Calculated properties

ordered In$_{0.25}$Al$_{0.75}$As (P-43m), Rh$_{\mathrm{In}}$, alloy with ordered site occupancies / r2SCAN with HSE06 band edges (remark: a charge may not be stable) / highest stable charge 2 e / lowest stable charge -2 e
amorphous indium-gallium oxide (3:1 In:Ga), In atom (bonded to 4 O; to 5 O without the defect; 2.33 Å from the defect) at an O vacancy (charge +2; the missing O was bonded to 3 In and 1 Ga; nearest metals Ga at 2.0 Å, In at 2.3 Å, In at 2.7 Å, In at 2.8 Å and In at 3.1 Å) / r2SCAN meta-GGA (remark: such values missed their lab check, which had only other elements; a learned potential made the glass) / quadrupole coupling C_Q of ¹¹⁵In 242 MHz / field-gradient asymmetry η 0.54
(CH3)2NNH2* → N(CH3)2* + NH2* on PF3-precovered Rh(111) (3.0 PF3/nm²), 1.01 nm² of surface per periodic cell / r2SCAN+rVV10//rev-vdW-DF2 (remark: the same calculation in rev-vdW-DF2 missed its lab check on clean surfaces' barriers; the layer rearranges into a higher form than its reference, and a lower one may exist; any barrier to entering the layer is left out; the slab's lower magnetic state isn't used) / energy of the transition state relative to the gas-phase reactant -1.50 eV
α-cristobalite SiO$_{2}$(101) surface with a single-silanol density of 4.9 nm⁻², reaction O-Mn(C5H5)* + H2 → O-MnH* + CpH (co-reactant's ligand exchange; following O-H* + MnCp2 → O-Mn(C5H5)* + CpH; the grafted Mn is bonded to one O and one OH of the surface), periodic surface cell, 1.63 nm² / RPBE//r2SCAN+rVV10 (remark: not checked against measurements; a second program differs on some of this step's energies; the reference surface isn't in its lowest form; the reference surface relaxed to a lower form) / reaction energy (from the separated reactants to the separated products) 0.79 eV / reaction energy (from the separated reactants to the adsorbed products, before desorption) 0.51 eV / desorption energy of the gaseous product 0.28 eV
Si (Fd-3m), He_i at the 90° Shockley partial, Burgers vector 1/6⟨112⟩, line along ⟨110⟩, glide plane (111), core structure: glide set, with the double-period reconstruction, one defect per 15.4 Å of line / HSE06 on r2SCAN geometries (remark: the same calculation in r2SCAN missed its lab check) / binding energy to the dislocation (positive if they attract, charge 0) 0.53 eV
clean GaAs(001) beta2(2x4), reaction Zn(C2H5)2(g) → ZnC2H5* + C2H5* (dissociative adsorption; ZnC2H5 goes to the As atom and C2H5 to the Ga atom) at a threefold atom at the trench's edge and the dimer atom that it bears (bare Ga and bare As), periodic surface cell, 2.55 nm² / ωB97M-V//r2SCAN+rVV10 (remark: not checked against measurements) / adsorption energy before reaction (negative if bound) -1.09 eV / reaction energy (from the separated reactants to the product) -1.69 eV
WS2, recoiling S atom, 2H polytype, bonded to 3 W, 150-atom cell at 0 K, at r2SCAN+rVV10's lattice, kicked about 3° off [000-1], 128° from pointing at a bonded neighbour, on a line that passes 0.2 Å from the W atom 4.7 Å ahead, one trajectory after a recoil of 9.09 eV / RPBE on r2SCAN geometries (remark: not checked against measurements) / potential energy over the perfect crystal's (at the trajectory's highest frame) 8.20 eV
gaseous Re((CH3)3CNH)F5 / ωB97M-V//ωB97X-D3(BJ) / ground-state spin multiplicity 2
H-covered Si(001)-2×1, strained by −3.0% in its plane, neutral S atom on Si's site, 2.22 nm² cell / HSE06-D3(BJ)//r2SCAN+rVV10 (remark: a carrier lies partly on the slab's underside; includes a rearrangement of the surface; its k-points omit Γ, so the gap may be too wide; the dopant has lost some of that site's bonds) / calculated gap of the thin slab with its surface states (with S in the third atomic layer (between the dimer rows)) 1.50 eV / highest occupied level of the slab (with S in the third atomic layer (between the dimer rows), relative to vacuum) -5.05 eV / lowest unoccupied level of the slab (with S in the third atomic layer (between the dimer rows), relative to vacuum) -3.55 eV / calculated gap of the thin slab with its surface states (with S in the fourth atomic layer (between the dimer rows)) 1.46 eV / highest occupied level of the slab (with S in the fourth atomic layer (between the dimer rows), relative to vacuum) -5.00 eV / lowest unoccupied level of the slab (with S in the fourth atomic layer (between the dimer rows), relative to vacuum) -3.53 eV
dangling orbital on arsenic back-bonded to one In and two Ga atoms close to where Al$_{2}$O$_{3}$ meets the In$_{0.5}$Ga$_{0.5}$As(110) surface, 1.0 Å into the In0.5Ga0.5As from interface 1, the upper (110) face of In0.5Ga0.5As against Al2O3, total charge 0, reaction: among the atoms of As• + HCl, a step that breaks As-Ga, Al-O, Al-O, Al-O, Al-Cl and O-H and forms As-Cl, Ga-O, Al-O, Al-H, O-Al, Al-O and Al-H / RPBE (remark: one path at one site in one model; a more direct path may be much lower; may include a change elsewhere in the stack; the reactants have a lower arrangement; not checked against measurements) / forward barrier 1.76 eV
bare Al(111), C atom (in CO; bonded to O, and to Al of the surface) of the adsorbed product of the step CoCp(CO)2 → Co(C5H5)(CO)* + CO*, coverage 0.91 per nm² / r2SCAN+rVV10 (remark: the product may have lower forms) / bond length C-O 1.15 Å / bond length C-Al (to the surface) 2.00 Å / height above the adsorbate-free surface's top heavy atom 2.0 Å
interstitial H in amorphous In-Sn-Zn oxide (In:Sn:Zn = 4:1:1), 150-atom sample no. 1, Fermi level at the conduction band minimum, against ½H2 / DD-PBE0 (remark: a learned potential made the glass; not checked against measurements) / formation energy at the most stable site (charge +1) -1.14 eV / formation energy at the most stable site (charge -1, counting only the hydride at -1) 0.66 eV
GaN, Be$_{\mathrm{Ga}}$, charge 0, spin 1/2, about C3v symmetry, nucleus: Ga with 4 N at 1.95 Å, 2.98 Å from the atom with the most spin / DD-PBE0 on HSE06 geometries (remark: the isotropic part lacks core polarization) / isotropic ⁶⁹Ga hyperfine coupling a -5.29 MHz / axial ⁶⁹Ga hyperfine coupling b (A∥ = a + 2b) 0.33 MHz
baddeleyite-type HfO$_{2}$, Mg$_{\mathrm{Hf}}$–Zr$_{\mathrm{Hf}}$, in the q = 0 charge state / r2SCAN meta-GGA (remark: such values missed their lab check) / initial-state O 1s binding-energy shift from the perfect crystal (one atom 3.8 Å from the defect's centre, the higher in value of 2 sorts there) 0.03 eV / initial-state O 1s binding-energy shift from the perfect crystal (one atom 4.8 Å from the defect's centre) 0.21 eV
gas-phase protolysis SiH(N(CH3)2)(NH2)2 + NH3 → Si(N(CH3)2)(NH2)3 + H2 / transition-state theory with Eckart tunneling on PBE0-D3(BJ)//ωB97X-D3(BJ) (remark: the same calculation in ωB97M-V missed its lab check on rates) / log10 of the rate constant in cm³ molecule⁻¹ s⁻¹ (100 °C, high-pressure limit) -32.8 / log10 of the rate constant in cm³ molecule⁻¹ s⁻¹ (200 °C, high-pressure limit) -29.0 / log10 of the rate constant in cm³ molecule⁻¹ s⁻¹ (300 °C, high-pressure limit) -26.4 / log10 of the rate constant in cm³ molecule⁻¹ s⁻¹ (400 °C, high-pressure limit) -24.6
OH-terminated m-ZrO$_{2}$(-111) (4.5 bridging OH nm⁻²), C atom (in C6H17HfN2O; bonded to 2 H, N and C; one of 2 alike) of the adsorbed product of the step O-Hf(NEtMe)3* + H2O → O-Hf(NEtMe)2(OH)* + HNEtMe (earlier: Hf(NEtMe)4 binds at O-H and loses NEtMe as HNEtMe), coverage 0.75 × 10¹⁴ cm⁻² / PBEsol ΔSCF on r2SCAN+rVV10 geometries (remark: not checked against measurements; the product may have lower forms) / core-level C 1s binding-energy shift (relative to C bonded to 2 H, N and C in gaseous Hf(NEtMe)4) -0.48 eV
gaseous Ir(SiH3)(CO)4, name: tetracarbonyl(silyl)iridium / binary-encounter-Bethe (BEB) theory on G0W0 levels//ωB97X-D3(BJ) (remark: not checked against measurements) / electron-impact ionization rate coefficient (Maxwellian electrons, kT = 2 eV) 5.7e-16 m³/s / electron-impact ionization rate coefficient (Maxwellian electrons, kT = 3 eV) 4.3e-15 m³/s / electron-impact ionization rate coefficient (Maxwellian electrons, kT = 5 eV) 2.7e-14 m³/s / electron-impact ionization rate coefficient (Maxwellian electrons, kT = 10 eV) 1.4e-13 m³/s
amorphous In$_{2}$O$_{3}$ (a-In$_{2}$O$_{3}$), O atom (bonded to 4 In; 3.95 Å from the defect) at an O vacancy holding two H (charge +2; as one H on metal and a hydroxyl; the missing O was bonded to 4 In; nearest metals In at 2.1 Å, In at 2.1 Å, In at 2.4 Å, In at 2.6 Å and In at 3.5 Å) / r2SCAN meta-GGA (remark: such values missed their lab check; a learned potential made the glass) / quadrupole coupling C_Q of ¹⁷O 2.63 MHz / field-gradient asymmetry η 0.48
TiN(111) with NH adsorbed at 100% of the lattice positions that the next N atoms would occupy, surface N atom (bonded to H and 3 Ti, and to Hf of the adsorbate; donating an H bond to Cl; 0.1 Å above the adsorbate-free surface's top heavy atom; one of 2 alike) beside intact adsorbed HfCl4, coverage 1.08 × 10¹⁴ cm⁻² / PBEsol ΔSCF on r2SCAN+rVV10 geometries (remark: its lab check passed, but had no case like this; an idealized termination) / core-level N 1s binding energy (from the Fermi level, calibrated to one measured line) 397.04 eV / core-level N 1s binding-energy shift (relative to the substrate's own line) -0.39 eV
RuO3 adsorbed on Al/Ru-terminated RuAl(110) / rev-vdW-DF2 (remark: some starts fell apart, so it may be short-lived) / shortest bond from adsorbate Ru to surface Ru 2.51 Å / shortest bond from adsorbate Ru to surface Al 2.90 Å / shortest bond from adsorbate O to surface Al 1.90 Å / shortest bond from adsorbate O to surface Ru 2.18 Å / longest Ru-O bond length within the adsorbate 2.14 Å
Ru$_{2}$Al$_{3}$ (I4/mmm), B$_{\mathrm{i}}$, p(B$_{2}$H$_{6}$) = p(H$_{2}$) = 1 bar, assuming no compound formation / r2SCAN+rVV10 on rescaled r2SCAN geometries (remark: not checked against measurements) / log10 of the solubility in B atoms per host atom (100 °C) -7.0
BAs:Si (F-43m, [Si] = 2.3×10²¹ cm⁻³, 6.25% of the B sublattice), neutral dopants in a periodic supercell, undoped r2SCAN lattice parameters, without SOC / LAK on r2SCAN geometries (remark: the same calculation in HSE06 missed its lab check) / calculated change in the band gap (undoped host with as many electrons in jellium) -0.019 eV / optical effective mass (undoped host with as many electrons in jellium) 0.419 m_e / unscreened plasma energy (undoped host with as many electrons in jellium) 2.74 eV
the aqueous reaction SiH3(CH3) + HF → SiH2F(CH3) + H2, undissociated molecules at 1 mol/L in pure water, no explicit solvent / LC-ωPBE-D3(BJ)/SMD//B3LYP-D4 (remark: checked against only a few measurements; the continuum hydrates HF too weakly) / Gibbs energy of reaction at 25 °C -97.0 kJ/mol
F interstitial in amorphous In-Ga-Zn-O (In:Ga:Zn = 5:1:6), site where it relaxes to a fluoride ion in the -1 charge state, F coordinated to Zn (2.02 Å) and In (2.05 Å), Fermi level at the CBM, relative to ½F$_{2}$ / HSE06 (relaxed in HSE06) (remark: a learned potential made the glass; not checked against measurements; one site in one model) / formation energy (charge -1) -2.97 eV